Within DFT-PBE, NbTaCs2O6 (Fm-3m, #225) is found to have a lowest optical phonon frequency at Γ (imaginary shown as negative) of -328.4 cm⁻¹. When unstrained AlAs (sphalerite, F-43m) is measured, the electronic permittivity is 8.16 (extrapolated to high frequency). Within DFT-PBE, AlAs (aluminum arsenide) (-2% uniaxial strain along [111]) is found to have a lowest optical phonon frequency at Γ (imaginary shown as negative) of 348.6 cm⁻¹ and an average electronic part of the relative permittivity of 9.481. Within Stillinger-Weber (force field), ZnS (zinc sulphide) (P6222, #180) (remark: doubtful: it relaxed to a cell whose proportions differ from the given one's by over 8%) is found to have a lowest optical phonon frequency at Γ (imaginary shown as negative) of 95.26 cm⁻¹. WCdMg2Te6 (I4/m, #87) was studied in PET-OMAD-S (machine-learned potential), where its lowest optical phonon frequency at Γ (imaginary shown as negative) equals -107.6 cm⁻¹.